GGA-PBEsol gives trigonal ordered Hf0.5Zr1.5N (space group P-3m1) a ΔEf of -1.3 eV per atom.

HSE06+D3 predicts that orthorhombic ZnGaAsS (space group Pmm2) has a ΔEf of -0.6 eV per atom.

r²SCAN gives orthorhombic NbNi2Ir (space group Pmmn) a ΔEf of -0.4 eV per atom.

r2SCAN+rVV10 predicts that tetragonal MgCd2Te3 (space group I-4m2) has a ΔEf of -0.7 eV per atom.